r2SCAN run on scheelite-type LuVO4 (I41/a) finished: lattice thermal conductivity along a at 300 K by the Boltzmann equation in r2SCAN = 6.73 W/(m K), lattice thermal conductivity along b at 300 K by the Boltzmann equation in r2SCAN = 6.73 W/(m K), lattice thermal conductivity along c at 300 K by the Boltzmann equation in r2SCAN = 5.42 W/(m K), free path beyond which half of the heat is carried at 300 K by the Boltzmann equation in r2SCAN = 34.2 nm, mean lattice thermal conductivity with one isotope of each element at 300 K by the Boltzmann equation in r2SCAN = 6.30 W/(m K), share of the heat-carrying phonons' scattering that is by four-phonon collisions at 300 K by the Boltzmann equation in r2SCAN = 2.9 %; vs observed: LuVO4 (I41/amd): thermal conductivity 8 W/(m K) (single crystal, along c, undoped, approximate literature average); LuVO4 (zircon type, I41/amd): thermal conductivity 9.77 W/(m K) (along c)
r2SCAN run on Fe₆AlGe(112) slab (P4/mmm) finished: work function = 4.7 eV
r2SCAN run on CuMn₂Te₄ (Fd-3m) finished: largest atomic moment = 3.95 μB, magnetisation = 0.46 T, size of the spin polarisation at Fermi level = 75 %, lead of parallel spins over the best other order = 65 meV per magnetic atom
phonons alone in r2SCAN, at 300 K run on Ti₂GaN (P6₃/mmc) finished: mean free path of electrons at 300 K in r2SCAN = 7.7 nm
r2SCAN+rVV10, with independent particles run on NdAgHg (P-6m2) finished: film's extinction coefficient k at 365 nm = 2.32, film's refractive index n at 365 nm = 1.64
r2SCANh run on Pb₂Ti₃O₈ (P2₁/m) finished: formation energy = -2.7 eV/atom
the Boltzmann equation for a metal (r2SCAN, scaled by Ziman's formula, with PBEsol's spin-orbit correction) run on TaNb12In3 (Pmmm) finished: phonon-limited resistivity at 77 K by Ziman's formula in r2SCAN, with any correction for spin-orbit coupling = 34.32 μΩ cm
r2SCAN run on HfFeGe (P-62m), (11-21) surface finished: surface energy = 1.9 J/m2
the Boltzmann equation for a metal (on r2SCAN's electron-phonon coupling, with PBEsol's spin-orbit correction) run on Y₂Pt₂In (P4/mbm) finished: mean free path of electrons at 300 K in r2SCAN, with any correction for spin-orbit coupling = 4.3 nm, phonon-limited resistivity at 300 K in r2SCAN, with any correction for spin-orbit coupling = 49.41 μΩ cm, resistivity at 300 K of a square wire 8 nm wide in r2SCAN, with any correction for spin-orbit coupling = 45.2 μΩ cm, Drude lifetime of the electrons at 300 K in r2SCAN, with any correction for spin-orbit coupling = 6.9 fs, ratio of the highest to the lowest resistivity by direction = 1.45, phonon-limited resistivity at 300 K along the best direction = 39.13 μΩ cm
r2SCAN+rVV10 run on CaAl₂O₄ (P2₁/m) finished: shear modulus = 102 GPa, Young's modulus = 256 GPa
r2SCAN run on Sr₂PdIn₃ (Cm) finished: formation energy = -0.7 eV/atom
r2SCAN run on Sc₃As₂S (P-3m1) finished: formation energy = -1.8 eV/atom
r2SCAN run on BiGe4Te5 (R-3m) finished: volume = 28 Å³/atom
HSE06 with spin-orbit coupling where it matters, over all directions run on CdIn₂GeP₄ (I-42m) finished: mean electron effective mass = 0.11 m_e
r2SCAN+rVV10 run on NiPdTe (Pnma) finished: spin polarisation of the current, negative for the minority spin = 0.00 %, root-mean-square Fermi velocity = 3.99 10⁵ m/s, lowest plasma frequency of any direction = 3.13 eV, resistivity times mean free path = 17.2 10⁻¹⁶ Ω m², resistivity times mean free path, along the best axis = 12.5 10⁻¹⁶ Ω m², resistivity times mean free path, along the worst axis = 23.6 10⁻¹⁶ Ω m²
r2SCAN run on YRhGa (Pnma) finished: net magnetic moment = 0.0 μB/atom
Boltzmann equation in r2SCAN run on CdV₂O₆ (Pbcn) finished: share of the lattice thermal conductivity that is tunnelling between modes at 300 K by the Boltzmann equation in r2SCAN = 20.00 %, ratio of the best direction's lattice thermal conductivity to the worst's at 300 K by the Boltzmann equation in r2SCAN = 2.13, lattice thermal conductivity in its worst direction at 300 K by the Boltzmann equation in r2SCAN = 2.00 W/(m K), mean width of the phonons, as a share of their frequency, at 300 K by the Boltzmann equation in r2SCAN = 2.80 %, mean lattice thermal conductivity at 300 K by the Boltzmann equation in r2SCAN = 2.91 W/(m K)
r2SCAN+rVV10 run on TaMo₂ (Fd-3m) finished: density = 12.27 g/cm³, energy above competing phases = 233 meV/atom, cohesive energy = 6.73 eV/atom, states at Fermi level = 1.00 per eV per atom
r2SCAN run on Sc₃ZrO (P4/mmm) finished: redness a* less yellowness b* = 3.9
r2SCAN run on TiV6Mo5 (Cmmm) finished: volume = 14 Å³/atom
Boltzmann equation in r2SCAN run on Sr₂Hf₇O₁₆ (R-3) finished: share of the lattice thermal conductivity that is tunnelling between modes at 300 K by the Boltzmann equation in r2SCAN = 11.00 %, ratio of the best direction's lattice thermal conductivity to the worst's at 300 K by the Boltzmann equation in r2SCAN = 1.22, lattice thermal conductivity in its worst direction at 300 K by the Boltzmann equation in r2SCAN = 5.45 W/(m K), mean width of the phonons, as a share of their frequency, at 300 K by the Boltzmann equation in r2SCAN = 2.36 %, mean lattice thermal conductivity at 300 K by the Boltzmann equation in r2SCAN = 5.84 W/(m K), mean lattice thermal conductivity in r2SCAN at 300 K in grains of 20 nm = 2.47 W/(m K)
r2SCAN+rVV10 run on Pb₂B₂O₅ (P1) finished: volume = 13 Å³/atom
HSE06 run on RbBS₂ (R-3c) finished: calculated band gap = 3.8 eV
r2SCAN run on Mg₂VN₃ (Cmc2₁) finished: highest sound speed in any direction = 8.79 km/s